DFT results

intermetallic PtPd$_{3}$ (No. 139) by GGA-PBEsol → near-Fermi-level density of states (DOS, window half-width ≈ 0.2 eV) 2.027 states/eV per atom, ⟨v$_{F}$⟩ 2.698 10⁵ m/s, polarization-averaged intraband plasma energy 6.715 eV, ab-plane unscreened plasma frequency 6.914 eV, intraband plasma energy for polarisation parallel to the c axis 6.297 eV, orientation-averaged ρλ product 4.355 10⁻¹⁶ Ω m²
intermetallic Sc$_{4}$HfTiIr$_{6}$ (No. 12) by r²SCAN → Hf–neighbour distance averaged over the 14 closest atoms 2.962 Å, Ti–neighbour distance averaged over the 14 closest atoms 2.946 Å